Simulation summary

gaseous MoCpH2, name: (cyclopentadienyl)dihydridomolybdenum by ωB97X-D3(BJ) → zero point energy (ZPE) 2.601 eV
NiSi (No. 62), freestanding 0.64-nm-diameter nanowire oriented along the [100] direction, 14 atoms per repeat, as Ni7Si7 by r²SCAN (remark: partly reconstructed from the ideal cut; magnetic here, unlike the bulk, perhaps spuriously) → mean change in bond length after relaxation, relative to the as-cut structure -0.8 %, maximum internuclear distance across the wire 5.3 Å
dried amorphous SiO2 substrate with exposed, strained silicon sites and 1.4 × 10¹⁴ free OH groups per cm², C atom (bonded to H and 2 C; one of 5 alike) of intact adsorbed PhSH, coverage 0.69 per nm² by PBEsol ΔSCF on r2SCAN+rVV10 geometries (remark: its lab check passed, but had no case like this; one small patch, and a learned potential made the glass; the surface is metastable, as it has a lower form) → C 1s core-electron binding energy (CEBE) from the adsorbate-free substrate's vacuum level on a scale anchored to one measured line 290.80 eV
clean (0001) surface of ruthenium, (2,4-dimethylpentadienyl)(ethylcyclopentadienyl)ruthenium adsorbed on a full inhibitor layer of pyridine (bound by pyridine → pyridine*; 2.5 per nm²), less one molecule per cell,, 1.57 nm² cell by transition-state theory on optB88-vdW//r2SCAN+rVV10 (remark: not checked against measurements; with estimated vibrations) → molecular desorption activation energy from the local Arrhenius slope at 250 °C 1.26 eV, log10 of the molecular desorption rate constant in s⁻¹ at 150 °C 2.9, log10 of the molecular desorption rate constant in s⁻¹ at 250 °C 5.8, log10 of the molecular desorption rate constant in s⁻¹ at 350 °C 7.8
alpha-Al2O3 (R-3c), C on Al's site next to F on O's site, charge 0, C1 symmetry by HSE06 at r2SCAN's lattice → interatomic distance d_C–O from the defect C, averaged over 3 adjacent O atoms 1.484 Å, interatomic distance d_F–Al from the defect F, averaged over 2 adjacent Al atoms 1.860 Å
amorphous form of Ga2O3, O atom (bonded to 3 Ga at 1.83 to 1.91 Å) (the higher in coupling of 2 such), defect-free, quenched sample 2 by r²SCAN (remark: such values missed their lab check; a learned potential made the glass) → ¹⁷O QCC (C_Q) 6.19 MHz, EFG asymmetry parameter η 0.25
vacuum-separated Hf0.5Zr0.5O2 (112) slab containing 8 cation planes and constructed from the tetragonal structure (space group P42/nmc), indexed on a 3.6 × 3.6 × 5.2 Å cell, Hf and Zr in alternate planes, with 1 × (3 O replaced by 2 N) on each face per 37 Å² cell by r2SCAN+rVV10 (remark: not checked against measurements; it may have no barrier to the lower form; only metastable) → effective coordination number in cation layer 7, counted from the surface with the higher vacuum level 6.4, effective coordination number in cation layer 8, counted from the surface with the higher vacuum level 4.8
dissociation of adsorbed SiFI into SiF* and I* on Si-terminated t-WSi2(112) (tetragonal) by optB88-vdW//rev-vdW-DF2 (remark: the same calculation in rev-vdW-DF2 missed its lab check; the saddle is mainly another motion than the bond's breaking) → reaction barrier measured from the adsorbed reactant 0.08 eV
Pca2₁ HfO2 with 6.25% Gd on cation sites and 3.12% F on anion sites, stress-free, one quasi-random Hf30Gd2O62F2 cell by PBEsol (remark: not checked against measurements) → Hill-averaged bulk modulus 213 GPa, G_H 106 GPa
fragmentation of adsorbed Ta(CH3O)3 into Ta(CH3O)2 and CH3O adspecies on Si-terminated TaSi2(10-12) by harmonic transition-state theory on optB88-vdW//rev-vdW-DF2 (remark: the same calculation in rev-vdW-DF2 missed its lab check on barriers; the surface itself rearranges; only an estimate, as no saddle converged) → log10(k_f/s⁻¹) at 200 °C 6.5, log10(k_f/s⁻¹) at 300 °C 7.6, log10(k_f/s⁻¹) at 400 °C 8.5, log10 of the backward rate constant in site⁻¹ s⁻¹ at 300 °C and unit coverages 5.1
C at the Σ9 (114)[1-10] symmetric tilt grain boundary in fcc Cu, one solute atom per 1.08 nm² by PBEsol (remark: only its sign in r2SCAN was checked against measurements; the fracture surfaces are metastable) → Δ(2γ_int) per solute atom in the Rice-Wang model, solute at its most stable site on either fracture surface (negative = embrittling) -0.50 eV
amorphous Al2O3 on amorphous In3GaZn2O8, O atom (bonded to 1 H at 0.98 Å, 1 Zn at 1.97 Å and 1 In at 2.14 Å; bonded to the added H; 1.7 Å into the amorphous In3GaZn2O8 from the interface) at an O vacancy with added 2 H (charge +2; 2.0 Å into the amorphous In3GaZn2O8 from the interface) in a stack by PBEsol ΔSCF on HSE06 geometries (remark: atoms' shifts narrowly missed their lab check; one small model of the interface; includes a wider rearrangement of the stack; the passivant doesn't stay bonded at the defect) → E_B − ⟨E_B⟩ for O 1s (average taken inside the amorphous In3GaZn2O8 without the defect) 1.26 eV, O 1s core-level shift in the initial-state approximation, relative to the average for atoms inside the amorphous In3GaZn2O8 in the absence of the defect 0.59 eV, final-state contribution to the O 1s core-level shift relative to the mean line inside defect-free amorphous In3GaZn2O8 0.67 eV
isolated Ar⁰–Re⁰ atom pair, lowest electronic state found, head-on collision, by centre-of-mass energy by scalar-relativistic Hartree-Fock (remark: not checked against measurements) → distance of closest approach at 300 eV 0.844 Å, distance of closest approach at 1000 eV 0.603 Å, distance of closest approach at 3000 eV 0.4261 Å
formation of Mo(HCl)(NH)* from Mo(NH2)Cl* on the Mo/N-terminated (001) surface of β-Mo2N by rev-vdW-DF2 (remark: this method missed its lab check; the program warned about an electronic state) → reaction barrier measured from the adsorbed reactant 2.69 eV
amorphous mixed oxide of indium, gallium and zinc in the atomic proportions 1:3:2, Ga atom (bonded to 4 O; 2.42 Å from the defect) at interstitial H (charge +1; as a hydroxyl; nearest metals Ga at 2.4 Å, In at 2.7 Å, In at 2.7 Å, Ga at 3.0 Å and Zn at 3.3 Å) by r²SCAN (remark: such values missed their lab check; a learned potential made the glass) → ⁷¹Ga quadrupole coupling constant (C_Q) -20.4 MHz, EFG asymmetry parameter η 0.47
amorphous HfO2 on amorphous InGa3Zn2O8, mean line of the regular Ga atoms inside the amorphous InGa3Zn2O8 in a stack by HSE06 ΔSCF (remark: one small model of the interface) → Ga 2p binding energy relative to gas-phase GaCl3 (solid referenced to the valence band maximum of amorphous InGa3Zn2O8, gas to the vacuum level) -11.01 eV
TiO2:Mg (rutile, 1 Mg_Ti + 1 V_O in 8 f.u.), lowest arrangement found, (110) film at +2% biaxial strain, space group P1, the ideal rutile cell's axes a ≤ b by PBEsol (remark: not checked against measurements; for one orientation of the dopants; the cell is polar, so this may be a frozen ferroelectric's response; undoped rutile TiO2 comes out much too soft; includes local shifts around the defects) → ionic contribution to the polarization based on formal charges 14.1 μC/cm2
fragmentation of adsorbed Al(C2H5)F into AlF and C2H5 adspecies on Al-terminated RuAl(100) by optB88-vdW//rev-vdW-DF2 (remark: the same calculation in rev-vdW-DF2 missed its lab check) → reaction barrier measured from the adsorbed reactant 0.47 eV
gas-phase dissociative ionization e⁻ + NiF(dmamp) → Ni(dmamp) + F⁺ + 2 e⁻, dmamp: 1-dimethylamino-2-methyl-2-propoxo by r2SCAN-D4//ωB97X-D3(BJ) (remark: not checked against measurements) → thermochemical threshold at 0 K 23.04 eV
native tungsten oxide, modeled as amorphous WO3 with 4.1 OH groups per nm², relative to amorphous SiO2 with 4.1 OH groups per nm², initial uptake of bis(2,4-dimethylpentadienyl)ruthenium with no inhibitor, precursor at 10 Pa by transition-state theory on optB88-vdW//r2SCAN+rVV10 (no better than guessing on published processes) (remark: r2SCAN+rVV10 missed its lab check on sticking probabilities; first steps on ideal surfaces, not a film's selectivity; one patch of a glass that a learned potential made; the slab has a lower form; this approach missed its lab check on selectivity; uptake on SiO2 is rough) → log10(rate on oxidised W / rate on SiO2) at 250 °C 4.6, log10(rate on oxidised W / rate on SiO2) at 350 °C 4.3
Al at the Σ11 (113)[1-10] symmetric tilt grain boundary in fcc Ir, substituting for Ir, 2.72 solute atoms per nm² by r²SCAN → shortest Al–Ir interatomic distance 2.52 Å, Bader charge q_B of the Al impurity 2.29 e, normal expansion relative to the clean grain boundary -0.02 Å
Mo:Hf0.5Zr0.5O2, tetragonal P42/nmc, 12.5% cation-site substitution with 6.25% cation-site vacancies as charge compensation, stress-free, one quasi-random Zr14Hf12Mo4O64 cell by HSE06 on r2SCAN+rVV10 geometries (remark: not checked against measurements; the tetragonal cell is distorted, and is tetragonal only on average) → calculated bandgap energy (counting any defect levels) 3.40 eV
amorphous In-Ga-Zn oxide (In:Ga:Zn = 1:3:6), H atom (neighbours Ga at 1.60 Å (which has 3 O), Zn at 1.96 Å (4 O), Zn at 2.06 Å (4 O); nearest O at 2.53 and 2.63 Å) at interstitial H (charge -1; as H on metal; nearest metals Ga at 1.6 Å, Zn at 2.0 Å, Zn at 2.1 Å, Zn at 3.2 Å and Zn at 3.3 Å) by HSE06 on r2SCAN geometries (remark: such values missed their lab check, which had only other elements; a learned potential made the glass; usually not the lowest form at this charge) → ²H quadrupole coupling constant C_Q 0.075 MHz, EFG asymmetry parameter η 0.33
amorphous mixed oxide of indium, gallium and zinc in the atomic proportions 2:1:2, O atom (neighbours Ga at 1.83 Å (which has 4 O), Ga at 1.86 Å (5 O), Zn at 2.11 Å (5 O); 3.39 Å from the defect) at an O vacancy (charge 0; the missing O was bonded to 2 In and 2 Zn; nearest metals In at 2.0 Å, In at 2.2 Å, Zn at 2.6 Å, Zn at 3.1 Å and In at 3.7 Å), 1 eV broadening, energy scale calibrated to ZnO's measured peak by r2SCAN with a full core hole (remark: not checked against measurements; a learned potential made the glass; it may ionize in a larger cell) → O K-edge XAS peak cross-section (1st of 2 peaks) 1.10 Mb, absolute height of the 2nd of 2 peaks in the oxygen K-edge absorption spectrum 0.97 Mb
gallium zinc oxide (amorphous, 1 Ga per 2 Zn), O atom (bonded to 1 Ga and 3 Zn at 1.92 to 2.39 Å), defect-free, quenched sample 1 by r2SCAN with semicore states (remark: such values missed their lab check; a learned potential made the glass) → ¹⁷O QCC (C_Q) -3.03 MHz
amorphous mixed oxide of indium, gallium and zinc in the atomic proportions 4:2:3, Zn atom (bonded to 4 O; 3.85 Å from the defect) at interstitial H (charge +1; as a hydroxyl; nearest metals In at 2.6 Å, In at 2.7 Å, Zn at 2.9 Å, In at 3.2 Å and In at 3.3 Å) by HSE06 on r2SCAN geometries (remark: such values missed their lab check; a learned potential made the glass) → ⁶⁷Zn NMR quadrupolar coupling parameter C_Q -14.9 MHz
N on O's site in amorphous InGaZnO4, at an O site originally bonded to Zn at 1.96 Å, In at 2.03 Å, In at 2.08 Å, Fermi level at the conduction band minimum, against ½N2 and ½O2 by r²SCAN (remark: a learned potential made the glass; not checked against measurements, and a related check on crystals missed; one site in one model; the holes would rather be in the valence band) → defect formation energy E^f[X^q] for q = +1 5.63 eV
hexagonal La2O3 (No. 164), oxygen divacancy, charge +1, spin 1/2, on the O site with 6 La at a mean 2.73 Å and the O site with 4 La at a mean 2.39 Å, about Cs symmetry, nucleus: La with 6 O at 2.33 to 2.74 Å, 6.69 Å from the atom with the most spin by HSE06 → net unpaired spin inside the atomic Voronoi polyhedron 0.084 electrons, s contribution to the site's PAW-sphere spin magnetisation 0.002 electrons, spin-up minus spin-down p occupation in the atom's PAW sphere 0.006 electrons, d-projected spin magnetization within the atom's PAW sphere 0.015 electrons, f-orbital spin population in the atom's PAW sphere 0.003 electrons
aqueous reaction of water with the SiGe model cluster Si(OH)3-GeH3 that breaks the Si–Ge bond, 3 further explicit waters, in pure water, associative path by PBE0-D3(BJ)/SMD//B3LYP-D4 (remark: this method missed its lab check; the change with temperature is unreliable; ωB97M-V's barriers for Ge and SiGe are far above those from measured etch rates) → log10 of the pseudo-first-order Eyring rate constant per bond in s⁻¹ at 80 °C in pure water 0.1, log10 of the pseudo-first-order Eyring rate constant per bond in s⁻¹ at 160 °C in pure water 0.8
gaseous IBr, name: iodine monobromide by binary-encounter-Bethe (BEB) theory on Hartree-Fock orbitals with an ωB97M-V threshold (remark: not checked against measurements) → total electron impact ionisation cross-section at 10 eV 0.112 Å², total electron impact ionisation cross-section at 12 eV 0.936 Å², total electron impact ionisation cross-section at 15 eV 2.53 Å², total electron impact ionisation cross-section at 20 eV 5.02 Å², total electron impact ionisation cross-section at 30 eV 7.70 Å², total electron impact ionisation cross-section at 50 eV 9.30 Å²
monoclinic ZrO2 (No. 14), Al substitutional on Zr, net spin 1 μB at charge 0 and 0 μB at charge -1 by HSE06 (remark: the same atoms are lower as another defect; from an extrapolated curve; such barriers missed their lab check, and real ones can be far lower) → E_b (Marcus), electron capture, q = 0 1.77 eV
reaction cyclo[CH(Si)CHCHCHCH]* → (Cp)* + Si* on Si-terminated C54-TiSi2(111) by RPBE//rev-vdW-DF2 (remark: not checked against measurements; the surface itself rearranges) → surface reaction energy ΔE, each adsorbate in its own cell -0.31 eV